Calculated properties

Crystal & Symmetry & Method & Cell volume per atom [A^3/atom] \\
\hline
TiFeRuO5 & P-1, triclinic & PBE+U & 11.4 \\